formula  functional  remark  log10 of the forward rate constant in s⁻¹ (200 °C)  log10 of the forward rate constant in s⁻¹ (300 °C)  log10 of the forward rate constant in s⁻¹ (400 °C)  log10 of the backward rate constant in s⁻¹ (300 °C, per site at unit coverages)
elementary step CCHC(C)CHCCHC* + * → CCHC(C)CHC* + CHC* on Ru(10$\bar{1}$1)  harmonic transition-state theory on optB88-vdW//rev-vdW-DF2  the same calculation in rev-vdW-DF2 missed its lab check on barriers  3.3  5.1  6.4  3.3